When the Y-Cu-Al compound Y2CuAl (space group Fm-3m) is calculated with DFT-LDA, the bulk modulus is 76 GPa.

When the Mg-Sc-Ni compound MgScNi (space group Cmcm) is calculated with GGA-PBEsol, the bulk modulus is 84 GPa.

When the Ti-Ga-Pb compound Ti4GaPb (space group P-6m2) is calculated with GGA-PBEsol, the bulk modulus is 123 GPa.

We ran GGA-PBEsol on SrHfSi2O7 (space group Cmcm) and found that its bulk modulus is 95 GPa.

When tungsten vanadium silicide (WVSi2) (space group P-6m2) is calculated with PET-OMAD-S (machine-learned potential), the bulk modulus is 201 GPa.

We ran PET-MAD-S 1.6 (machine-learned potential) on Li2Al2SeTe3 (space group C2) and found that its bulk modulus is 31 GPa.

We ran GGA-PBEsol on cubic SnP and found that its bulk modulus is 84 GPa.

We ran PET-OMAD-S (machine-learned potential) on AgAlSiTeSe3 (space group P1) and found that its bulk modulus is 36 GPa.

When lithium copper sulfide (LiCuS) (space group P-6m2) is calculated with GGA-PBEsol, the bulk modulus is 60 GPa.

We ran GGA-PBEsol on InAsS4 (space group I-4) and found that its bulk modulus is 18 GPa.

When the Nb-Rh compound Nb3Rh (space group Fm-3m) is calculated with PET-OMAD-S (machine-learned potential), the bulk modulus is 192 GPa.

We ran PET-OMAD-S (machine-learned potential) on SnSi3S8 (space group P-4) and found that its bulk modulus is 21 GPa.

We ran GGA-PBEsol on strontium nickel fluoride (SrNi2F6) (space group P-31m) and found that its bulk modulus is 78 GPa.

When the W-Ru-Al-Ga compound WRu3AlGa (space group I4/mmm) is calculated with r²SCAN, the bulk modulus is 244 GPa.

We ran GGA-PBEsol on calcium magnesium tin oxide (CaMgSn2O6) (space group R3) and found that its bulk modulus is 136 GPa.

We ran EAM (force field) on the Ni-Au compound Ni7Au (space group Fm-3m) and found that its bulk modulus is 168 GPa.

We ran HSE on palladium germanide (Pd4Ge) (space group Cmmm) and found that its bulk modulus is 158 GPa.

When Ti4GaN2S (space group P-6m2) is calculated with GGA-PBEsol, the bulk modulus is 180 GPa.

When Sr4N2HI (space group R-3m) is calculated with HSE, the bulk modulus is 44 GPa.

When Cd3Zn3S2Se4 (space group Cm) is calculated with GGA-PBEsol, the bulk modulus is 61 GPa.

We ran PET-OMat-S (machine-learned potential) on Ca2Fe4B4ON (space group Cmmm) and found that its bulk modulus is 81 GPa.

When the Mg-Sc-Ru compound Mg3Sc2Ru (space group P4/mmm) is calculated with PET-OMat-S (machine-learned potential), the bulk modulus is 55 GPa.

When the Ti-V compound Ti5V3 (space group P4/mmm) is calculated with GGA-PBEsol, the bulk modulus is 134 GPa.

When Na2ScAsS4 (space group P2/m) is calculated with GGA-PBEsol, the bulk modulus is 55 GPa.